DFT results

tungsten triselenide (space group Imma, orthorhombic) was studied in DFT-PBEsol, where its volume equals 22.5 A^3/atom.
SnCdO2 (space group P4mm, tetragonal) (on the lattice of SnMgO2) was studied in DFT-PBEsol, where its calculated minimum direct band gap equals 0.852 eV.